Computed values

| Formula | Symmetry | Case | Functional | Seebeck coefficient at 300 K (doping 1e+18 per cm³) [μV/K] | Seebeck coefficient at 300 K (doping 1e+19 per cm³) [μV/K] | Seebeck coefficient at 300 K (doping 1e+20 per cm³) [μV/K] |
|---|---|---|---|---|---|---|
| Ca5Ge3O11 | P-1 | electrons | HSE06+SOC | -393 | -204 | -65 |